hydroxylated hexagonal La2O3(0001), with 10.0 OH per nm², reaction O-H* + O-ZrCl3* → (O)2ZrCl2* + HCl (later ligand exchange; following O-H* + ZrCl4 → O-ZrCl3* + HCl; the grafted Zr is bonded to one O and two OH of the surface), 1.20 nm² cell by transition-state theory on HSE06-D3(BJ)//r2SCAN+rVV10 (remark: r2SCAN+rVV10 missed its lab check on barriers; a lower path may exist; may be largely strain; other bonds change too; the products lie above the transition state) => log10 of the rate coefficient for crossing the barrier, in s⁻¹, at 100 °C -10.3, log10 of the rate coefficient for crossing the barrier, in s⁻¹, at 200 °C -5.2, log10 of the rate coefficient for crossing the barrier, in s⁻¹, at 300 °C -1.9, log10 of the rate coefficient for crossing the barrier, in s⁻¹, at 400 °C 0.4
amorphous form of Ga₂O₃, Ga atom (with a share of the trapped electrons; neighbours O at 1.82, 1.92 and 1.95 Å; nearest metal Ga at 2.33 Å; 3.89 Å from the defect) at interstitial H (charge -1; as a hydroxyl; nearest metals Ga at 2.5 Å, Ga at 2.5 Å, Ga at 2.8 Å, Ga at 2.9 Å and Ga at 3.1 Å) by r2SCAN (remark: a learned potential made the glass; metals trap two of the electrons) => number of s electrons gained within the atom's sphere on introducing the defect 0.13